Calculated properties

r2SCAN+rVV10 predicts that monolayer SiGeTe2 in the SnS structure, Si and Te on top, Ge and Te at the bottom (lowest form kept from a search in a 2×2 cell, on the polar form's lattice, space group Pm) (remark: not checked against measurements; only roughly relaxed, and may have returned to the polar or another known form) has a magnitude of the electrostatic potential step across it of 0.19 V and a thickness between its outer atomic planes of 2.90 Å.